Computed values

## TaN [P-6m2], migration of the F interstitial, highest saddle point on the [001] migration path, F adjacent to 3 N and 6 Ta
r2SCAN results
vibrational energy ħω of F in the fixed host (lower of two modes across the path): 79 meV
vibrational energy ħω of F in the fixed host (higher of two modes across the path): 79 meV

## RuAl [Pm-3m], F interstitial (F$_{i}$), most favorable position, F surrounded by 2 Al and 2 Ru atoms
r2SCAN results
vibrational energy ħω of F in the fixed host (lowest of three modes): 35 meV
vibrational energy ħω of F in the fixed host (middle of three modes): 35 meV
vibrational energy ħω of F in the fixed host (highest of three modes): 55 meV

## TiN [Fm-3m], migration of the F interstitial, highest-lying saddle configuration for diffusion in 3D, fluorine neighboured by 4 Ti and 2 N, host nitrogen dislodged from lattice sites
r2SCAN results
vibrational energy ħω of F in the fixed host (lower of two modes across the path): 71 meV
vibrational energy ħω of F in the fixed host (higher of two modes across the path): 79 meV

## TiSi2 [Cmcm], F trapped at a vacancy of Si, the lowest of the inequivalent Si sites, F next to 3 Ti and 3 Si
r2SCAN results
vibrational energy ħω of F in the fixed host (lowest of three modes): 25 meV
vibrational energy ħω of F in the fixed host (middle of three modes): 42 meV
vibrational energy ħω of F in the fixed host (highest of three modes): 42 meV

## NiAl [Pm-3m], interstitial F, most stable site, F next to 2 Al and 2 Ni
r2SCAN results
vibrational energy ħω of F in the fixed host (lowest of three modes): 28 meV
vibrational energy ħω of F in the fixed host (middle of three modes): 32 meV
vibrational energy ħω of F in the fixed host (highest of three modes): 68 meV